DFT results

At the DFT-r2SCAN level, orthorhombic CaAuInAl (space group Amm2, #38) shows an elastic stiffness C44 of 36.4 GPa, an elastic stiffness C55 of 45.5 GPa and an elastic stiffness C66 of 65.1 GPa.
At the r2SCAN+rVV10 level, Li3PSe4 (space group P-43m) shows a shear modulus of elasticity of 4.4 GPa, a Young's modulus E of 11.5 GPa, a transverse contraction ratio of 0.30, a mass per unit volume of 2.57 g/cm^3, a bulk modulus of elasticity of 9.8 GPa and a universal anisotropy index (5G_V/GR + KV/KR − 6) of 2.7.
According to DFT-HSE06, trigonal CaMg₂Sb₂ (space group P3̄m1, #164) has a theoretical band-gap energy of 1.32 eV.
According to r2SCAN with spin–orbit coupling, trigonal SrVSbO₆ (space group P3̄1c, #163) has a bandgap (r2SCAN, SOC included) of 2.11 eV.